| Formula | Case | Method | Remark | Result |
|---|---|---|---|---|
| a 5-layer stack of WSe2 in AbA BaB CbC BcB CbC stacking | sites lettered from the bottom, anions in capitals | r2SCAN+rVV10 | - | lattice constant (fixed at the lone layer's) 3.303 Å |
| aqueous cleavage of the Si-Si bond of Si(AsH2)(SiH3)(OH)-SiH3 (a cluster model of silicon with arsenic) by HF | plus 3 explicit H2O, etchant conc. 1 M, proceeding associatively on a path other than the lowest found | PBE0-D3(BJ)/SMD//B3LYP-D4 | this method missed its lab check | Gibbs energy barrier at 25 °C (largest rise from the reactants or any minimum reached first) 98.5 kJ/mol |